Calculated properties

Cu3Au-type PtNi₃(111) surface, thickness t = 4.2 Å
functional: HSE06
computed band-gap energy: 0.00 eV

rhombohedral CaPdZnGa(11-20) surface [R3m], thickness t = 4.3 Å
functional: HSE06
computed band-gap energy: 0.00 eV

tetragonal IrCuZnGa(100) surface [I-4m2], thickness t = 7.6 Å
functional: HSE12
computed band-gap energy: 0.00 eV

VNi2Ga [I4/mmm], (100) surface, 3.9 Å film
functional: LDA
computed band-gap energy: 0.00 eV

orthorhombic MnRu₃ [Pmmn]
functional: PBEsol
computed band-gap energy: 0.00 eV

tetragonal LaRuIrAs₂ [I-4m2]
functional: HISS
computed band-gap energy: 0.00 eV

monoclinic In₂AlAs₂Sb(010) surface [Cm], thickness t = 4.3 Å
functional: HSE06
computed band-gap energy: 2.12 eV

orthorhombic Ba₂HgSbBi(100) surface [Cmc2₁], thickness t = 7.4 Å
functional: HISS
computed band-gap energy: 1.29 eV